compound, system, method, remark, quadrupole coupling C_Q of ⁶⁷Zn [MHz]
low-density amorphous structure of InGaZnO4 at 5.53 grams per cubic centimetre, "Zn atom (bonded to 4 O; 3.54 Å from the defect) at an O vacancy holding two H (charge 0; as two H on metals; the missing O was bonded to 2 In, 1 Ga and 1 Zn; nearest metals Ga at 1.7 Å, Zn at 2.1 Å, In at 2.5 Å, In at 2.8 Å and Ga at 2.9 Å)", LAK on r2SCAN geometries, such values missed their lab check; a learned potential made the glass, 32.9